{"formula": "wurtzite lithium bromide", "xc": "HSE06+D3", "magnetic moment per atom [μB/atom]": 0.00}
{"formula": "Sb8Te9", "sg": "#166", "xc": "rev-vdW-DF2", "magnetic moment per atom [μB/atom]": 0.00}
{"formula": "CaSeO3", "sg": "P21/c", "xc": "r2SCAN+rVV10", "magnetic moment per atom [μB/atom]": 0.00}
{"formula": "Nd(OH)2Br", "sg": "#11", "xc": "r²SCAN", "remark": "4f moments left out", "magnetic moment per atom [μB/atom]": 0.00}
{"formula": "zirconium copper arsenide Zr2CuAs", "sg": "#11", "xc": "r²SCAN", "magnetic moment per atom [μB/atom]": 0.00}
{"formula": "Ta16GeC8As7", "sg": "#187", "xc": "r²SCAN", "magnetic moment per atom [μB/atom]": 0.00}
{"formula": "rubidium niobium selenide RbNb6Se8", "sg": "#147", "xc": "r2SCAN+rVV10", "magnetic moment per atom [μB/atom]": 0.00}
{"formula": "lanthanum iron gallium oxide La2FeGaO6", "sg": "#14", "xc": "r2SCAN+U", "magnetic moment per atom [μB/atom]": 0.00}
{"formula": "bismuth scandium selenide BiScSe3", "sg": "#11", "xc": "r2SCANh", "magnetic moment per atom [μB/atom]": 0.00}
{"formula": "yttrium indium oxide Y3In5O12", "sg": "#230", "xc": "HSE", "magnetic moment per atom [μB/atom]": 0.00}
{"formula": "BaGa2Se2S2", "sg": "#66", "xc": "r2SCAN+rVV10", "magnetic moment per atom [μB/atom]": 0.00}
{"formula": "Ca4MgAl2Si3O14", "sg": "#1", "xc": "r2SCAN+rVV10", "magnetic moment per atom [μB/atom]": 0.00}